DFT results

With r²SCAN, we obtain for Cr5Si2B6 (space group Amm2) a computed band gap of 0.0 eV.
Calculations on Ba4P2S (space group I-42d) with r2SCAN+rVV10 yield a computed band gap of 1.5 eV.
With HSE, we obtain for LiAgCuMg4In2AlS10 (space group P21) a computed band gap of 2.5 eV.
With r²SCAN, we obtain for Ti3Si5Sb (space group Pmmn) a computed band gap of 0.0 eV.